{"compound": "AuCuRhZn (110) surface", "space_group": "F-43m", "system": "10.6-Å-thick slab", "method": "HSE12s", "electronic density of states near the Fermi level (within about 0.2 eV) [states/eV per atom]": 0.212}